DFT results

r2SCAN+U gives Mn₃Al₂O₈ [No. 12] a ΔHf of -2.38 eV atom⁻¹.
r²SCAN gives the (100) surface plane of Zr₂CoGa₈ [No. 123] (nonmagnetic calculation) an E_surf of 1.18 J/m2.
r²SCAN gives SrGaSn [No. 194] a shear modulus of elasticity of 30 GPa and an E-modulus of 73 GPa.
r²SCAN gives Sc₃As₂Se [No. 59] a volume of 20.5 A^3/atom.